According to DFT (r2SCAN), WMo2B3 (space group Cmcm, #63) has a formation energy from the elements of -0.47 eV/atom.
At the r2SCAN+rVV10 level, CsLaTe2 (space group C2/m, #12) shows a formation energy from the elements of -1.72 eV/atom.
At the r2SCAN+U level, Ni5O2(OH)4F2 (space group P2/m, #10) shows a formation energy from the elements of -1.39 eV/atom.
According to DFT (r2SCAN), Fe6AlGe (space group P-6m2, #187) has a formation energy from the elements of -0.08 eV/atom.
According to r2SCAN+rVV10, SrPbBi2 (space group P4/mmm) has a formation energy from the elements of -0.51 eV/atom.
According to r2SCAN+rVV10, NiNb3F18 (space group R-3, #148) has a formation energy from the elements of -3.09 eV/atom.
At the DFT (r2SCAN) level, K18Cd17As18 (space group P-6m2, #187) (treated as non-magnetic) shows a formation energy from the elements of -0.51 eV/atom.
At the DFT (r2SCAN) level, Li2Ni2B (space group Pbam, #55) shows a formation energy from the elements of -0.21 eV/atom.